At the r²SCAN level, a Zn atom (bonded to 5 O; 2.75 Å from the defect) at an O vacancy holding one H (charge -1; as H on metal; the missing O was bonded to 1 In, 2 Ga and 1 Zn; nearest metals Zn at 2.1 Å, In at 2.2 Å, Ga at 2.2 Å, Ga at 2.8 Å and Zn at 3.1 Å) in amorphous In-Ga-Zn oxide (In:Ga:Zn = 1:4:1) (remark: such values missed their lab check; a learned potential made the glass; it may ionize in a larger cell; metals trap two of the electrons, and in HSE06 such forms are almost never as stable as charge +1) shows a ⁶⁷Zn quadrupole coupling constant (C_Q) of -13.6 MHz and an electric field gradient asymmetry parameter of 0.72.
At the HSE06-D3(BJ) level, the band of the antisymmetric Si-O stretch of O bonded to two Si (one mode per cell) at the reacting site after the step O-H* + SiMe3(NMe2) → O-SiMe3* + HNMe2 on low-cristobalite SiO2(101) (single-silanol coverage: 4.9 nm⁻²) (cell area 1.6 nm²) (remark: not checked against measurements; the product may have lower forms) shows an IR band intensity per simulation cell (electric field along the surface normal) of 340 km/mol.
According to HSE06 on r2SCAN geometries, a Zn atom (bonded to 4 O; 3.28 Å from the defect) at an O vacancy with one H 3.9 Å away (charge -1; as H on metal; the missing O was bonded to 1 In and 3 Zn; the metals nearest to the vacant site are In at 1.7 Å, Zn at 1.8 Å, In at 2.4 Å, In at 2.5 Å and Zn at 3.2 Å) in amorphous In-Zn-O with In:Zn = 1:2 (remark: such values missed their lab check; a learned potential made the glass; it may ionize in a larger cell; metals trap two of the electrons, and in HSE06 such forms are almost never as stable as charge +1; includes a lasting rearrangement of the glass) has a ⁶⁷Zn quadrupole coupling constant (C_Q) of -28.6 MHz.
According to LAK on r2SCAN geometries, an O atom (bonded to 4 In; 2.76 Å from the defect) (the lower in coupling of 2 such) at an O vacancy (charge +2; the missing O was bonded to 4 In; nearest metals In at 2.3 Å, In at 2.4 Å, In at 2.5 Å, In at 2.8 Å and Zn at 3.4 Å) in amorphous In-Zn-O with In:Zn = 2:1 (remark: such values missed their lab check; a learned potential made the glass) has a ¹⁷O quadrupolar coupling constant C_Q of -2.09 MHz.
According to harmonic transition-state theory on RPBE//rev-vdW-DF2, Ru–ring bond cleavage in Ru(cyclo[CH2CHCHCHCHCH])(CO)3* yielding Ru(CO)3* and cyclo[CH2CHCHCHCHCH]* on an Al/Ru-terminated RuAl(110) slab (remark: a ligand is bound by another atom than usual; an earlier saddle may be higher) has a log10(kf/s⁻¹) at 200 °C of 13.0, a log10(kf/s⁻¹) at 300 °C of 13.1 and a log10(kf/s⁻¹) at 400 °C of 13.1.
At the r²SCAN level, titanium at the coincidence-lattice interface of rhodium (111) with the nitrogen-terminated (0001) face of WC-type TaN (solute on an Rh site 0.4 Å from the interface, one per 1.00 nm², 16:13 cell match, 13.9° rotation, TaN strain 1.5% and 1.5%) (remark: not checked against measurements; an idealized interface, with no sites tried inside the TaN) shows an energy change on moving the solute from a substitutional site in bulk Rh to the segregation site of -1.19 eV.
At the GGA-PBEsol level, the band of the bend of CH bonded to two C and three Mo (mixed with the bend of CH bonded to two C and two Mo; bend of CH bonded to two C, Mo and Pt; the highest in wavenumber of 4 such; 4 modes per cell) at the reacting site after the step Pt(MeCp)Me3 → Pt(MeCp)Me2* + Me* on pristine Mo(110) (cell area 1.1 nm²) (remark: not checked against measurements; other bonds also changed, which the equation doesn't show; the product may have lower forms) shows an IR band intensity per simulation cell (electric field along the surface normal) of 0.2 km/mol.
At the LAK on r2SCAN geometries level, an O atom (bonded to 3 In and 1 Zn; 3.71 Å from the defect) at an O vacancy (charge +2; the missing O was bonded to 2 In, 1 Ga and 1 Zn; nearest metals In at 2.3 Å, In at 2.3 Å, Ga at 2.3 Å, Zn at 2.4 Å and Ga at 3.6 Å) in amorphous mixed oxide of indium, gallium and zinc in the atomic proportions 3:2:1 (remark: such values missed their lab check; a learned potential made the glass; includes a lasting rearrangement of the glass) shows a ¹⁷O quadrupolar coupling constant C_Q of 4.01 MHz.